Computed values

Cu4O5 (space group C2/c)
functional: r²SCAN
volume per atom: 11 Å³/atom

lithium hexafluoroaurate (space group P21/c)
functional: r²SCAN
volume per atom: 13 Å³/atom